Calculated properties

Q: What does transition-state theory on r2SCAN+rVV10 give for the reaction GeH3* + H* → GeH2* + H2(g) (elimination from an adsorbed fragment; the group's H leaves with the other site's H) at neighbouring atoms of two dimers in one row (Si-GeH3 and Si-H) on otherwise H-covered Si(001)-2×1 (2.36 nm² cell) (remark: not checked against measurements)?
A: The decadic logarithm of the kinetic constant for passing over the barrier, k in s⁻¹, at 400 °C is -7.6, the decadic logarithm of the kinetic constant for passing over the barrier, k in s⁻¹, at 600 °C is -2.8, the decadic logarithm of the kinetic constant for passing over the barrier, k in s⁻¹, at 800 °C is 0.1 and the decadic logarithm of the kinetic constant for passing over the barrier, k in s⁻¹, at 1000 °C is 2.2.